DFT results

harmonic transition-state theory on rev-vdW-DF2 predicts that RhCl(CO)<sub>2</sub>* dissociation into RhCl(CO)* and CO* on the Al/Rh-terminated RhAl(110) surface (remark: this method missed its lab check on barriers; it probably has a faster way to split) has a log10 of the forward rate constant in s⁻¹ (200 °C) of 11.0, a log10 of the forward rate constant in s⁻¹ (300 °C) of 11.3, a log10 of the forward rate constant in s⁻¹ (400 °C) of 11.6, a log10 of the backward rate constant in s⁻¹ (300 °C, per site at unit coverages) of 4.8 and a log10 of the reaction probability per collision from the gas (300 °C) of 0.0.
r²SCAN predicts that Al-doped monoclinic HfO<sub>2</sub> (P21/c) with Al on 12.5% of cation sites and charge-compensating vacancies on 3.12% of O sites (in-plane lattice fixed to the polar phase's (001) plane at +2% biaxial strain, most stable orientation of this phase, one Hf<sub>28</sub>Al<sub>4</sub>O<sub>62</sub> special quasirandom structure) (remark: not checked against measurements) has a shortest edge of the pseudocubic cell of 5.054 Å, a middle edge of the pseudocubic cell of 5.082 Å and a longest edge of the pseudocubic cell of 5.383 Å.
rev-vdW-DF2//r2SCAN+rVV10 predicts that the reaction O-[C3H9Si]* + AlCl3 → O-AlCl2* + [C3H9Si]Cl at a full inhibitor layer of (dimethylamino)trimethylsilane (bound by SiMe3(NMe2) + H* → SiC3H9* + C2H7N; 2.8 per nm²) on OH-terminated amorphous SiO<sub>2</sub> (4.1 OH nm⁻²) (1.45 nm² supercell) (remark: not checked against measurements; one patch of a glass that a learned potential made; the slab has a lower form) has a transition-state energy (relative to the separated reactants) of 0.42 eV, an activation barrier (from the adsorbed state) of 1.12 eV, a reaction energy (from the separated reactants to the adsorbed products) of -0.25 eV and a reaction energy (from the separated reactants to the separated products) of 0.06 eV.
HSE06 on r2SCAN+rVV10 geometries predicts that a vacuum-separated Hf<sub>0.5</sub>Zr<sub>0.5</sub>O<sub>2</sub> (011) slab containing 3 cation planes and constructed from the antipolar orthorhombic structure (space group Pbca) (pristine surface, alternating planes of hafnium and zirconium, indexed using lattice parameters 10.0, 5.2 and 5.1 Å) (remark: not checked against measurements; the film left that phase as it relaxed, and what it became depends on the search) has an excess energy per surface area (mean of both faces, relative to the crystal) of 1.327 J/m², an energy relative to the bulk monoclinic (P21/c) phase of 1063.1 meV per cation and a magnitude of the difference between its faces' vacuum levels of 0.67 eV.
rev-vdW-DF2 predicts that the loss of one Br atom from adsorbed AlH<sub>3</sub>Br to the W(110) surface, leaving AlH<sub>3</sub>* and Br* (remark: this method puts whole depositions too far uphill) has a reaction energy (each species adsorbed separately) of -0.25 eV.
PBEsol on HSE06 geometries predicts that a vacancy on the O sublattice in hexagonal La<sub>2</sub>O<sub>3</sub> (charge -1, spin 1/2, on the O site with 6 La at a mean 2.73 Å, about C3v symmetry, nucleus: La with 7 O at 2.37 to 2.82 Å, with the most spin, mean of 3 alike) (remark: hardly checked against measurements for such a metal; this charge is never the stable one; the defect's images may have set the spin's place; the orbital term is left out, and may be large; the isotropic part lacks core polarization) has an isotropic ¹³⁹La hyperfine coupling a of 1.51 MHz and an axial ¹³⁹La hyperfine coupling b (A∥ = a + 2b) of 4.86 MHz.
DD-RSH-CAM predicts that Li in an interstitial position in tetragonal ZrO<sub>2</sub> in P4<sub>2</sub>/nmc, tetragonal has a distance from the Li atom to its nearest neighbour, O (charge +1) of 1.90 Å and a distance from the Li atom to its nearest neighbour, O (charge 0) of 1.93 Å.
r2SCAN-D4//ωB97X-D3(BJ) gives the gas-phase dissociative ionization e⁻ + InMe2(NCO) → InMe2⁺ + NCO + 2 e⁻ (remark: not checked against measurements) a thermochemical threshold energy at 0 K of 9.92 eV.
a collision-limit estimate on PBE0-D3(BJ) gives the gas-phase reaction Te(NEt2)2 → Te(NEt2) + NEt2 (remark: not checked against measurements) a log10 of an upper bound on the high-pressure rate constant in s⁻¹ (200 °C) of 3.1, a log10 of an upper bound on the high-pressure rate constant in s⁻¹ (300 °C) of 6.1 and a log10 of an upper bound on the high-pressure rate constant in s⁻¹ (400 °C) of 8.1.
harmonic transition-state theory on r2SCAN+rVV10//rev-vdW-DF2 predicts that the Langmuir–Hinshelwood step Ta(CH<sub>3</sub>)* + H* → Ta* + CH<sub>4</sub>* on Al-terminated Al<sub>3</sub>Ta(110) (remark: the same calculation in rev-vdW-DF2 missed its lab check on barriers; the saddle is only one stage's, and another may be higher; a lower minimum lies just before the saddle; DFT didn't follow the whole path) has a log10 of the forward rate constant in s⁻¹ (200 °C, per site at unit coverages) of 9.0, a log10 of the forward rate constant in s⁻¹ (300 °C, per site at unit coverages) of 9.7 and a log10 of the forward rate constant in s⁻¹ (400 °C, per site at unit coverages) of 10.2.
ωB97M-V//PBE0-D3(BJ) gives the gas-phase reaction TaCl4(NH2) → TaCl3(NH2) + Cl a bond dissociation enthalpy at 298 K of 374.0 kJ/mol, a Gibbs energy of reaction at 298 K and 1 bar of 327 kJ/mol, a Gibbs energy of reaction at 500 K and 1 bar of 295 kJ/mol and a Gibbs energy of reaction at 700 K and 1 bar of 264 kJ/mol.
PBE0-D4//rev-vdW-DF2 gives solid Ti(C10H19BN)Cl3 (molecular crystal, space group P21/c, 4 formula units per primitive cell) (remark: the same calculation in rev-vdW-DF2 missed its lab check on differences between like compounds) a static sublimation energy (no vibrations) of 102.8 kJ/mol, a sublimation enthalpy at 298 K (estimated as the static energy minus 2RT) of 97.9 kJ/mol and a D4 dispersion part of the static sublimation energy of 100.9 kJ/mol.